Compound	Space group	Functional	Absorption cross section per particle volume (C_abs/V) for a small sphere immersed in water, 400 to 700 nm [μm²/μm³]	Absorption cross section per particle volume (C_abs/V) for a small sphere immersed in water, 700 to 1350 nm [μm²/μm³]
LaAgAuSi₂	I4̄m2, no. 119	r2SCAN	14	7.2